Calculated properties

formula; space group; system; functional; remark; result
LaPd4Zn; Cmmm; neutral Zn vacancy, 36-atom cell; DFT (PBEsol); -; density of states within about 0.4 eV of the Fermi energy 0.429 states/eV per atom
NiCa₂Si₃; P6̄2m; -; SOGGA; -; computed E_gap 0.00 eV
Pd3Si; I-4; Ag substituting for Pd (14-fold site), 8.33% Ag; DFT (PBEsol); -; density of states within about 0.4 eV of the Fermi energy 0.408 states/eV per atom
Cs₄HClBr₂; P2/m; neutral point defect V_Br (site 2 of 2), 32-site supercell, all Δμ = 0 relative to the elemental phases; r2SCAN+D3(BJ)-ATM; -; defect formation enthalpy ΔH_f 4.55 eV
Nb₂TiC₂; C2/c; -; HSE06 hybrid DFT; -; density of states within about 0.2 eV of the Fermi energy 0.497 states/eV per atom
CsGeBiBr₆; P312; -; HSE06 hybrid DFT; -; "computed maximum bandgap in the neighbourhood of the Fermi energy 3.538 eV; computed energy gap between occupied and unoccupied states 3.538 eV"
In₃SbTe₂; P3̄m1; (101̄0) slab, t_film = 7.5 Å; HISS; doubtful: this k-mesh is coarse for a metal; electron affinity χ 3.86 eV
BiIrBa₂O₆; P1̄; -; r2SCAN meta-GGA; doubtful; bulk modulus K 138 GPa
Zn₃HgSSe₃; Cm; -; PET-MAD-S 1.6 (machine-learned potential); -; "G_H 25.02 GPa; Hill-averaged Young's modulus 65.85 GPa; ν_VRH 0.316; polycrystalline longitudinal elastic wave velocity v_l 3.974 km s⁻¹; transverse wave speed c_T in a polycrystalline solid 2.060 km s⁻¹; Debye temperature derived from elastic moduli 239.9 K"
SrPS₄; P1̄; (010) slab, t_film = 12.7 Å; HSE06 hybrid DFT; -; computed E_gap 3.45 eV
kesterite SnZnCu₂Se₄; -; -; SOGGA11; -; computed energy gap between occupied and unoccupied states 0.000 eV
Ca6Mg3Cu10Au2Ga9; C222; close pair; r2SCAN meta-GGA; -; "density of states within about 0.4 eV of the Fermi energy 0.439 states/eV per atom; pairwise interaction energy ΔE_int (positive = repulsive) 0.006 eV"
PtPdGe; P6₃mc; (101̄0) slab, t_film = 7.1 Å; r2SCAN meta-GGA; -; "avg. NN distance r_NN 2.443 Å; film thickness t from the outermost nuclear positions 5.909 Å; minimum interatomic distance 2.356 Å"
CoIn5; I4/mcm; -; r2SCAN meta-GGA; -; "a-axis length 7.092 Å; unit cell dimension c 10.44 Å"
Zn₂Ba; Imma; (110) slab, t_film = 10.5 Å; HSE06 hybrid DFT; -; density of states within about 0.2 eV of the Fermi energy 0.497 states/eV per atom
MgSc6SnN8; P-42m; neutral N vacancy (next to 3 Sc and 1 Sn), 32-atom cell; r2SCAN+rVV10; -; "computed maximum bandgap in the neighbourhood of the Fermi energy 1.424 eV; computed energy gap between occupied and unoccupied states 0.360 eV"
Sr₄CdO₅; C2/m; -; r2SCAN meta-GGA; -; "a-axis length 11.87 Å; lattice parameter b 3.599 Å; unit cell dimension c 8.776 Å; crystallographic density D_x 5.506 g/cm^3; avg. NN distance r_NN 2.501 Å; angle between the a and c axes of the conventional cell 119.1 degrees"
ZnCo₂Sc₂; Immm; (100) slab, t_film = 5.9 Å; rev-vdW-DF2; -; density of states within about 0.2 eV of the Fermi energy 0.896 states/eV per atom
AuCsClF₂; C2/m; -; DFT (PBEsol); -; ΔH_f -1.53 eV/atom
Ga₆FeY₂; -; film with its surfaces parallel to the (111) planes, thickness t ≈ 15 Å (ordered-cell indices); HSE06 hybrid DFT; doubtful; workfunction 4.30 eV
YSn3; -; (111) film, about 11 Å thick, with Ga for the outermost Sn; AM05; -; workfunction 3.51 eV
Ir₄Zr₃; R3̄; point defect Zn_Ir (14-fold site), on 1 of 16 sublattice sites; r2SCAN meta-GGA; -; "a-axis length 12.27 Å; unit cell dimension c 5.604 Å; mean dopant–neighbour distance over the 14 closest atoms 2.971 Å; change in cell volume per atom 0.057 %"
FeCuCa₂O₃Se; P4/nmm; (100) slab, t_film = 9.5 Å; HSE03; -; magnetic moment per atom 0.62 μB/atom
PtAg₃Sr₁₂; R3̄; -; MACE-MPA-0 (machine-learned potential); -; ΔH_f -0.23 eV/atom
In₂AgTe₃I; Cm; (010) slab, t_film = 11.1 Å; MACE-MPA-0 (machine-learned potential); -; E_surf 0.25 J m-2
CuMgP; F4̄3m; (110) slab, t_film = 6.1 Å; TASK; -; valence band maximum below the vacuum level 3.60 eV
InSc₂Se; P6₃/mmc; (112̄0) slab, t_film = 3.6 Å; DFT (PBEsol); -; computed E_gap 0.00 eV
Ni6In2SnSb; P2; Al substituting for In (site 2 of 2), 1 in 6; HSE06 hybrid DFT; -; substitution energy E_sub -0.32 eV
CuPt₃; C2/m; -; DFT (PBEsol); -; density of states within about 0.4 eV of the Fermi energy 1.080 states/eV per atom
Sr₂GeTe₄; Ama2; neutral point defect V_Te (site 2 of 3), 28 atoms/cell; HSE06 hybrid DFT; -; "computed maximum bandgap in the neighbourhood of the Fermi energy 1.069 eV; computed energy gap between occupied and unoccupied states 1.069 eV"
CuY₂As₂; P6₃/mmc; point defect Lu_Y, on 1 of 12 sublattice sites; PET-MAD-S 1.6 (machine-learned potential); -; substitution energy E_sub 0.32 eV
Sr2ZnSi2O7; P-421m; Pb substituting for Si, 1 in 8; DD-r2SCANH; -; "computed maximum bandgap in the neighbourhood of the Fermi energy 6.071 eV; computed energy gap between occupied and unoccupied states 6.071 eV"